{"compound": "BH3* + Br* -> BH2* + HBr* on Mo (110)", "method": "RPBE//rev-vdW-DF2", "remark": "not checked against measurements", "reaction energy (each species adsorbed separately) [eV]": 2.29}
{"compound": "an isolated pair of neutral O and Zn atoms", "system": "lowest electronic state found, spin-unrestricted", "method": "scalar-relativistic Hartree-Fock", "remark": "unlike r2SCAN's", "net number of unpaired spins (1.5 Å apart)": 2, "net number of unpaired spins (1.6 Å apart)": 2}